Calculated properties

At the PBEsol on rescaled r²SCAN geometries level, cleavage through a sheet of interstitial Li in the (10-10) plane of GaN in P63mc (wurtzite structure, 1.51 Li per nm² or 1 per 4 primitive cells of the plane, neutral cell, cut between atomic planes 1.84 Å apart, with Ga and N outermost on both sides) (remark: not checked against measurements; may be of another magnetic state) shows a relaxed ΔW_sep per Li atom (bulk-to-surface E_seg, negative if embrittling) of -2.40 eV, a change in relaxed work of separation ΔW_sep/W_sep,0 relative to the pure crystal of -16.4 % and a relaxed work of separation W_sep (both surfaces combined) of 2.97 J m⁻².